Calculated properties

Q: What does HSE06 on r2SCAN geometries give for a Zn atom (bonded to 4 O at 1.95 to 2.00 Å) in amorphous InGaZnO4 (cooled at 3 K/ps) (defect-free, quenched sample 4) (remark: such values missed their lab check; a learned potential made the glass)?
A: The quadrupole coupling C_Q of ⁶⁷Zn is 10.5 MHz.

Task: estimate the rev-vdW-DF2 result for the band of the bend of OH bonded to Si (mixed with the rock of CH3 bonded to N; the higher in wavenumber of 2 such; one mode per cell) at the reacting site before the step O-Hf(C5H5)(NMe2)2* → O-HfH(C5H5)(NMe2)* + MeN=CH2 (earlier: HfCp(NMe2)3 binds at O-H and loses NMe2 as HNMe2) on α-cristobalite SiO2(101) slab bearing 4.9 single silanols (≡Si-OH) per square nanometer of surface (computational cell 1.6 nm² in area) (remark: such values missed their lab check in r2SCAN+rVV10).
Answer: harmonic wavenumber 1177 cm-1